First-principles data

## Ba2Gd5Te7 (space group I4/mmm), (001) surface
r²SCAN results
surface energy γ: 0.3 J/m²

## (10-10)-oriented Cu3Mg2Ge surface (space group #194)
r²SCAN results
surface energy γ: 1.4 J/m²